Calculated properties

Crystal	Symmetry	System	Functional	Remark	Result
reaction Ni(CH2CHCH2)(Cp)* → Ni(CH2CHCH)(Cp)* + H* on Al/Ni-terminated NiAl(110) precovered with 12.8 Al per nm²	-	0.94 nm² cell	optB88-vdW//rev-vdW-DF2	the same calculation in rev-vdW-DF2 missed its lab check on clean surfaces' barriers; the surface itself rearranges	activation barrier from the adsorbed reactant 1.00 eV; energy of the transition state relative to the gas-phase reactant -1.10 eV
NbN	P-6m2	Cd migration by the interstitial mechanism	r2SCAN	-	Bader charge of Cd (in the lowest state) 0.34 e; magnetic moment of Cd (in the lowest state) 0 μB; relaxation volume (in the lowest state) 29.8 Å³; shortest Cd-N distance (in the lowest state) 2.15 Å; shortest Cd-Nb distance (in the lowest state) 2.29 Å
(0001) surface of α-quartz SiO2 bearing 9.7 geminal silanols per nm²	-	recoil ejection of Si(OH)2 from the surface, kick along the outward normal to the group Si(OH)2 as a whole, which has 2 Si-O bonds to the surface and whose Si lies 1.00 Å below the highest atom, 1.44 nm² cell at 0 K, one trajectory after a recoil of 17.04 eV, the departing fragment being the kicked atoms with any ligands that hung on them, less any that have broken away	r²SCAN molecular dynamics	may be off, as the trajectory didn't conserve energy well	greatest force pulling the departing fragment back 9.38 eV/Å; rise of the departing fragment at the greatest force 1.07 Å
Ga-Zn-O in the amorphous phase (Ga:Zn at. ratio 5:1)	-	O atom (bonded to 2 Ga and 1 Zn; 3.26 Å from the defect) at interstitial H (charge +1; as a hydroxyl; nearest metals Ga at 2.4 Å, Ga at 2.4 Å, Ga at 2.8 Å, Ga at 3.0 Å and Ga at 3.1 Å)	LAK on r²SCAN geometries	such values missed their lab check; a learned potential made the glass	quadrupole coupling C_Q of ¹⁷O 3.99 MHz
third transition state in the aqueous cleavage of the Si-O bond of Si(NH2)2(OH)-OSiH3 (a cluster model of silicon oxynitride) by HF2⁻ with NH4⁺	-	3 further explicit waters, etchant at 1 mol/L, its parts already together, associative path; at this point: Si-F forms	B3LYP-D4/C-PCM	-	Si-O distance (bond to the leaving group) 1.663 Å; magnitude of the imaginary frequency 94 cm-1; Si-F distance (forming bond) 2.579 Å; angle between the forming bond and the bond to the leaving group 170 degrees
bare m-HfO2(-111) surface	-	surface Hf atom (bonded to 6 O, and to F of the adsorbate; 0.9 Å below the adsorbate-free surface's top heavy atom; one of 3 alike) beside reacted SF4 (split into F3S (on Hf and O) and F (on Hf)), coverage 0.76 per nm²	PBEsol ΔSCF on r²SCAN+rVV10 geometries	its lab check passed, but had no case like this; other products may be lower; less sure for a transition metal in a compound	core-level Hf 4f7/2 binding-energy shift (relative to the substrate's own line) 0.13 eV
Si dangling bond (backed by two Si and one O) with added O near the interface of HfO2/SiO2 on Si(001)	-	0.6 Å into the Si from interface 1, the upper (001) face of Si against SiO2	r2SCAN	one site in one model; one charge is only metastable; a lower structure may be missing; the passivant also bonds to other atoms; the same calculation in HSE06 missed its lab check	transition level above valence band of Si (0/-1) -0.20 eV
h-BN	-	C_{B}-C_{N} pair, at the measured lattice, charge -1, spin 1/2, about C2v symmetry, nucleus: B with 3 N at 1.44 to 1.46 Å, 4.35 Å from the atom with the most spin	r²SCAN on HSE06 geometries	in a test radical the isotropic part was over 25% off the all-electron value	isotropic ¹¹B hyperfine coupling a 2.69 MHz; axial ¹¹B hyperfine coupling b (A∥ = a + 2b) 0.94 MHz
a single Cr adatom at a B step (with a triangular microfacet) of Hf(0001)	-	-	transition-state theory on r²SCAN+rVV10 with PBEsol's prefactor	this method missed its lab check on barriers; the slab's magnetism may be an artefact; only a scale, as the barrier is under 3 kT	rate per path of hopping on the terrace (25 °C) 5.7e+11 s⁻¹; rate per path of hopping on the terrace (100 °C) 7.2e+11 s⁻¹; rate per path of hopping on the terrace (250 °C) 9.4e+11 s⁻¹; rate per path of hopping on the terrace (400 °C) 1.1e+12 s⁻¹
theta-Al2O3	C2/m	vacancy of O, on the O site with 3 Al neighbours at a mean 1.83 Å, net spin 0 μB at charge +2 and 1 μB at charge +1	HSE06	one charge is never the lowest (negative U)	mass-weighted displacement ΔQ between the charge states (+2/+1) 6.48 amu^½ Å; largest displacement of an atom between the charge states (+2/+1) 1.14 Å
rhombohedral Bi2Se3	R-3m, no. 166	Pb_{Bi}	DD-RSH-CAM + a hydrogenic model with r²SCAN's band mass	spin-orbit coupling matters here, and is left out; this method missed its lab check	transition level above valence band (0/-1) 0.00 eV; transition level below conduction band (0/-1) 0.75 eV
yttrium aluminum garnet (Y3Al5O12)	-	Rh_{Al}, on the 16a site with 6 O neighbours at a mean 1.92 Å, with the pure elements as reservoirs	HSE06	a hybrid suits this metal reservoir poorly; not checked against measurements	formation energy with Fermi level at valence band top (charge -2) 16.21 eV
Ga in place of one Ti atom 0.8 Å below the Si/Ti-terminated TiSi(210) surface	-	axes b < c < a	rev-vdW-DF2	this method missed its lab check on pure metals	substitution energy (Ga taken from gaseous GaH3 minus 3/2 H2, Ti returned to solid Ti) 0.66 eV; segregation energy (from the like site 5.1 Å deep, negative if this site is favored) -1.39 eV
bare r-TiO2(110) (rutile phase)	-	In atom (in C2H6In; bonded to 2 C, and to 2 O of the surface) of the adsorbed product of the step InMe3 → InMe2* + Me*, coverage 0.87 per nm²	HSE06 ΔSCF on r²SCAN+rVV10 geometries	its lab check passed, but had no case like this; its calibration, in a metal, may not carry over; the product may have lower forms	core-level In 3d5/2 binding energy (from the vacuum level of the adsorbate-free surface, calibrated to one measured line) 450.64 eV
pristine CoSi2(111) terminated by a complete Si–Co–Si triple layer	-	Hf atom (in HfI3; bonded to 3 I, and to 4 Si and 3 Co of the surface) of reacted HfI4 (split into HfI3 (on Co and Si) and I (on Co and Si)), coverage 0.91 per nm²	RPBE ΔSCF on r²SCAN+rVV10 geometries	its lab check passed, but had no case like this; its calibration, in a metal, may not carry over; other products may be lower; less sure for a transition metal in a compound	core-level Hf 4f7/2 binding energy (from the Fermi level, calibrated to one measured line) 15.32 eV
a-InGaZnO4 terminated by OH at an areal density of 6.9 nm⁻²	-	band of the bend of OH bonded to Ga and Hf (the higher in wavenumber of 2 such; one mode per cell) at the reacting site after the step O-HfCl3* + H2O → O-HfCl2(OH)* + HCl (earlier: HfCl4 binds at O-H and loses Cl as HCl), 1.2 nm² cell	PBEsol	not checked against measurements; one small patch, and a learned potential made the glass; other bonds also changed, which the equation doesn't show; the product may have lower forms; rough, from few k-points	infrared intensity (per cell, summed over both in-plane directions) 400 km/mol